Simulation summary

With PET-OMat-S (machine-learned potential), we obtain for Rh2ZnCoBi8 (I4/mmm) a GH of 19.47 GPa, an E_VRH of 53.22 GPa, an elastic tensor component C11 of 108.4 GPa, an elastic tensor component C12 of 45.31 GPa, an elastic tensor component C13 of 44.81 GPa and an elastic tensor component C33 of 111.9 GPa.